Compound	Space group	Case	Theory	Result
TaWSe4	-	sheet, on the lattice of TaWS4	DFT-PBE	DOS within ~0.2 eV of EF 0.664 states/eV per atom
cubic ZrBaO3	Pm-3m	external pressure of 6 GPa	rigid-ion Morse (force field)	lowest zone-center optical phonon frequency (negative if imaginary) 142.3 cm-1
Mg4GeSiO8	P3m1	+3% biaxial strain in the (0001) plane	rigid-ion Morse (force field)	mean atomic volume 12 Å3/atom
Sn6Mn6Mg	P6/mmm	-	RPBE	magnetic moment per atom 1.1 μB/atom
CuAu-I Ga0.5Al0.5As	-	-	RPBE	calculated band-gap energy 0.8 eV
NiCoPd2Ge2	P-6m2	-	PET-OMat-S (machine-learned potential)	lowest zone-center optical phonon frequency (negative if imaginary) -44.47 cm-1
NiPtFe2	I4/mmm	-	EAM (force field)	elastic stiffness coefficient c44 88.74 GPa; νH 0.380; aggregate compressional wave velocity VP 4.260 km s⁻¹; transverse acoustic velocity vT in polycrystalline form 1.873 km s⁻¹; Debye temperature (elastic) 276.7 K
ordered Sn0.125Ge0.125Si0.75	Amm2	uniaxially strained by -1.6% along [010]	DFT-PBE	mean atomic volume 22 Å3/atom